Crystal  Case  Method  Remark  Molecular adsorption energy (negative if bound) [eV]
Ru(0001) (clean surface)  tricarbonyl(trimethylenemethane)ruthenium adsorbed on a full inhibitor layer of butylsilane (bound by SiH3(nBu) → SiC4H10* + H2; 6.3 per nm²), less one molecule per cell,, 1.57 nm² supercell  r²SCAN+rVV10  not checked against measurements; the reference layer relaxed to a lower form  -0.42